First-principles data

formula  symmetry  case  theory  result
monoclinic Hg₃Zn₂Se₂Te₃  Cm  neutral vacancy on the Te sublattice (V_{Te}) (site 3 of 3), 30-atom cell, from the pure elements  MACE-MPA-0 (machine-learned potential)  formation energy 1.3 eV
orthorhombic Si₂GeO₆  Ima2  -  DFT-PBEsol  electron effective mass 0.54 electron masses
(110) monoclinic Ti₃Se₄ surface  C2/m  16.6 Å film  DFT-HSE06  density of states within about 0.2 eV of the Fermi level 0.349 states/eV per atom
trigonal Sn₅Ge₇  P3  substitutional As impurity at the Ge site (As_{Ge}) (next to 4 Sn), 1 in 21  r²SCAN+rVV10  density of states within about 0.4 eV of the Fermi level 0.181 states/eV per atom